Simulation summary

When gaseous HfMe2⁺ (doublet, cation of: dimethylhafnium) is calculated with ωB97X-D3(BJ), the zero-point energy is 1.835 eV.
We ran ωB97M-V//ωB97X-D3(BJ) on gaseous Mo(O)MeCl⁻ (anion of: chloro(methyl)oxomolybdenum) and found that its ground-state spin multiplicity is 2.